{"formula": "indiffusion of atomic fluorine at the aluminum/iridium-terminated IrAl(110) surface", "case": "the most weakly bound atom of an adsorbed layer of 5.9 F atoms/nm² (3 per cell), with the others left on the surface, from its most stable site on the surface to that up to 2.15 Å deep", "xc": "RPBE + harmonic transition-state theory on rescaled rev-vdW-DF2 geometries and vibrations", "remark": "not checked against measurements; a whole plane shifted sideways, so it may depend on the slab's size; the saddle leads to a state with another adatom moved", "decadic logarithm of the 200 °C rate coefficient in s⁻¹": -44.5, "decadic logarithm of the 300 °C rate coefficient in s⁻¹": -34.7, "decadic logarithm of the 400 °C rate coefficient in s⁻¹": -27.8}
{"formula": "indiffusion of atomic fluorine at the aluminum/cobalt-terminated CoAl(110) surface", "case": "the most weakly bound atom of an adsorbed layer of 4.4 F atoms/nm² (3 per cell), with the others left on the surface, from its most stable site on the surface to that up to 2.15 Å deep", "xc": "rev-vdW-DF2 + harmonic transition-state theory", "remark": "not checked against measurements", "decadic logarithm of the 200 °C rate coefficient in s⁻¹": -34.8, "decadic logarithm of the 300 °C rate coefficient in s⁻¹": -26.5, "decadic logarithm of the 400 °C rate coefficient in s⁻¹": -20.7}